AuFe2Zn (space group P4/mmm) by optB88-vdW → volume per atom 14.0 Å^3/atom